{"compound": "ZrW2O8", "space_group": "P2_13", "method": "G₀W₀@r2SCAN (with r2SCAN's spin-orbit coupling added)", "calculated least direct gap by G0W0 with spin-orbit coupling [eV]": 6.06, "calculated excess of the least direct gap over the band gap by G0W0 with spin-orbit coupling [eV]": 0.09}
{"compound": "SrLaAlO4", "space_group": "I4mm", "method": "G₀W₀@r2SCAN (with r2SCAN's spin-orbit coupling added)", "calculated least direct gap by G0W0 with spin-orbit coupling [eV]": 5.67, "calculated excess of the least direct gap over the band gap by G0W0 with spin-orbit coupling [eV]": 0.22}